B3LYP-D4/C-PCM gives the transition state in the aqueous oxidation of the Si-H bond of Si-H on the dimer of a nine-atom cage cut from Si(100) and capped with H (a cluster model of silicon) by H2SO5 (3 further explicit waters, etchant at 1 mol/L, its parts already together, one-step oxidation; at this point: Si-O forms, H-O forms, Si-H breaks, O-O breaks and H transfer) a Si(central)–H(leaving) bond length of 1.590 Å, a magnitude of the imaginary wavenumber of 799 cm^-1, a length of the forming Si–O bond of 2.959 Å and a forming bond–leaving group bond angle of 8 degrees.
B3LYP-D4/C-PCM gives the first transition state in the aqueous oxidation of the Si-H bond of Si(OSiH3)2(SiH3)-H (a cluster model of silicon's native oxide) by H2O2 with HF (3 further explicit waters, etchant at 1 mol/L, its parts already together, multistep oxidation; at this point: Si-O forms and H transfer) a Si(central)–H(leaving) bond length of 1.483 Å, a magnitude of the imaginary wavenumber of 506 cm^-1, a length of the forming Si–O bond of 1.985 Å and a forming bond–leaving group bond angle of 78 degrees.
B3LYP-D4/C-PCM predicts that the first intermediate in the aqueous cleavage of the Si-H bond of SiH3-H by OH⁻ with N(CH3)4⁺ (3 further explicit waters, etchant at 1 mol/L, its parts already together, associative path; at this point: adduct) has a Si(central)–H(leaving) bond length of 1.500 Å, a new Si–O bond length of 1.927 Å and an angle subtended at the central atom by the added group and the leaving group of 89 degrees.
ωB97X-D3(BJ) gives the transition state of the gas-phase ligand exchange SiH3N(CH3)2 + In(CH3)3 → SiH2(CH3)(N(CH3)2) + InH(CH3)2 (reaction path with spin multiplicity 1) a length of the breaking Si–H bond of 1.64 Å, a Mayer bond order of the scissile silicon–hydrogen bond of 0.56, a length of the breaking In–C bond of 2.32 Å, a Mayer bond order of the scissile indium–carbon bond of 0.56, a length of the forming Si–C bond of 2.33 Å and a Mayer bond order (MBO) of the Si–C bond being formed of 0.52.
B3LYP-D4/C-PCM gives the intermediate in the aqueous oxidation of the Si-H bond of Si(OH)-H on an edge of a ten-atom cage cut from silicon and capped with H, as on a (100) face (a cluster model of silicon) by H2O2 with NH3 (3 further explicit waters, etchant at 1 mol/L, its parts already together, multistep oxidation; at this point: adduct) a Si(central)–H(leaving) bond length of 1.484 Å.
ωB97X-D3(BJ) gives the reactant complex of the gas-phase oxidative addition MoHCp(CO)2 + SiH2Cl2 → MoH2(SiHCl2)Cp(CO)2 (2S+1 = 1) a Si–H distance (bond broken in the reaction) of 1.47 Å, a Mayer bond order of the Si–H bond broken in the reaction of 0.94, a Mo-Si bond distance (bond that forms during the reaction) of 3.21 Å, a Mayer bond order of the new Mo–Si bond made by the reaction of 0.16, a Mo-H bond distance (bond that forms during the reaction) of 3.45 Å and a Mayer bond order of the new Mo–H bond made by the reaction of 0.00.
B3LYP-D4/C-PCM predicts that the second transition state in the aqueous oxidation of the Si-H bond of Si(OH)-H on an edge of a ten-atom cage cut from silicon and capped with H, as on a (100) face (a cluster model of silicon) by H2O2 with HCl (3 further explicit waters, etchant at 1 mol/L, its parts already together, multistep oxidation; at this point: H transfer) has a Si(central)–H(leaving) bond length of 1.477 Å and a magnitude of the imaginary wavenumber of 459 cm^-1.
B3LYP-D4/C-PCM gives the fifth transition state in the aqueous oxidation of the Si-H bond of SiH(NH2)2-H (a cluster model of hydrogen-rich nitride or polysilazane) by H2O2 (3 further explicit waters, etchant at 1 mol/L, multistep oxidation; at this point: H-O forms, Si-H breaks and O-O breaks) a Si(central)–H(leaving) bond length of 1.602 Å and a magnitude of the imaginary wavenumber of 707 cm^-1.
B3LYP-D4/C-PCM gives the transition state in the aqueous cleavage of the Si-H bond of SiH-H on an edge of a ten-atom cage cut from silicon and capped with H, as on a (100) face (a cluster model of silicon) by HF with H3O⁺ (3 further explicit waters, etchant at 1 mol/L, its parts already together, direct path with no adduct; at this point: Si-F forms, Si-H breaks and 3 H transfers) a Si(central)–H(leaving) bond length of 1.702 Å, a magnitude of the imaginary wavenumber of 926 cm^-1, a length of the forming Si–F bond of 1.833 Å and a forming bond–leaving group bond angle of 177 degrees.
B3LYP-D4/C-PCM gives the second transition state in the aqueous cleavage of the Si-H bond of Si(OSiH3)2(SiH3)-H (a cluster model of silicon's native oxide) by water (helped by H3PO4) (3 further explicit waters, etchant at 1 mol/L, associative path; at this point: Si-H breaks and H transfer) a Si(central)–H(leaving) bond length of 1.760 Å and a magnitude of the imaginary wavenumber of 929 cm^-1.
B3LYP-D4/C-PCM gives the second transition state in the aqueous cleavage of the Si-H bond of Si(GeH3)3-H (a cluster model of SiGe) by OH⁻ with N(CH3)4⁺ (3 further explicit waters, etchant at 1 mol/L, its parts already together, associative path; at this point: Si-H breaks and H transfer) a Si(central)–H(leaving) bond length of 2.194 Å and a magnitude of the imaginary wavenumber of 652 cm^-1.
B3LYP-D4/C-PCM predicts that the transition state in the aqueous oxidation of the Si-H bond of SiH(CH3)2-H (a cluster model of hydrogen-rich SiC or SiCO) by HO2⁻ (3 further explicit waters, etchant at 1 mol/L, one-step oxidation; at this point: Si-O forms, H-O forms, Si-H breaks, O-O breaks and H transfer) has a Si(central)–H(leaving) bond length of 1.639 Å, a magnitude of the imaginary wavenumber of 602 cm^-1, a length of the forming Si–O bond of 1.763 Å and a forming bond–leaving group bond angle of 62 degrees.
B3LYP-D4/C-PCM predicts that the second transition state in the aqueous oxidation of the Si-H bond of Si(SiH3)(OH)2-H (a cluster model of silicon) by H2O2 with F⁻ (3 further explicit waters, etchant at 1 mol/L, its parts already together, multistep oxidation; at this point: H-O forms, Si-H breaks, O-O breaks and 2 H transfers) has a Si(central)–H(leaving) bond length of 1.606 Å and a magnitude of the imaginary wavenumber of 645 cm^-1.
ωB97X-D3(BJ) gives the gas-phase oxidative addition Rh(C2H4)Cp + SiHCl3 → RhH(SiCl3)(C2H4)Cp a r(Si···H) in the product (cleaved bond) of 2.18 Å, a BO_Mayer(Si–H) of the broken bond in the product of 0.20, a distance between the newly bonded Rh and Si atoms in the product of 2.24 Å, a BO_Mayer(Rh–Si) of the new bond in the product of 0.89, a distance between the newly bonded Rh and H atoms in the product of 1.55 Å and a BO_Mayer(Rh–H) of the new bond in the product of 0.71.
B3LYP-D4/C-PCM gives the first intermediate in the aqueous oxidation of the Si-H bond of SiF3-H by H2O2 with NH3 (3 further explicit waters, etchant at 1 mol/L, its parts already together, multistep oxidation; at this point: adduct) a Si(central)–H(leaving) bond length of 1.474 Å, a new Si–O bond length of 1.719 Å and an angle subtended at the central atom by the added group and the leaving group of 123 degrees.
B3LYP-D4/C-PCM predicts that the second transition state in the aqueous cleavage of the Si-H bond of SiH2(GeH3)-H (a cluster model of SiGe) by F⁻ with NH4⁺ (3 further explicit waters, etchant at 1 mol/L, its parts already together, associative path; at this point: Si-H breaks and H transfer) has a Si(central)–H(leaving) bond length of 1.920 Å and a magnitude of the imaginary wavenumber of 629 cm^-1.